DFT results

Ca2Cu6Pt7AuO24 in No. 2; r²SCAN+U (remark: the magnetic order is undecided); lead of parallel spins over the best other order: 0.0 meV per magnetic atom
Mg8CdMo15O32 in No. 8; r²SCAN+U; lead of parallel spins over the best other order: -187 meV per magnetic atom
Ag2BiO4 in No. 88; r²SCAN (remark: the magnetic order is undecided); lead of parallel spins over the best other order: 1 meV per magnetic atom
Ni6PtSb in Fm-3m; r²SCAN; lead of parallel spins over the best other order: 20 meV per magnetic atom
Mg2ZrV2O6 in No. 62; r²SCAN+U; lead of parallel spins over the best other order: -188 meV per magnetic atom
KLiFe2Si4O12 in C2/m; r²SCAN+U; lead of parallel spins over the best other order: -1 meV per magnetic atom
LaCo4AlO3N in P4mm; r²SCAN (remark: the magnetic order is undecided); lead of parallel spins over the best other order: 0.0 meV per magnetic atom
GaV4S8 in No. 216; r²SCAN; lead of parallel spins over the best other order: 13 meV per magnetic atom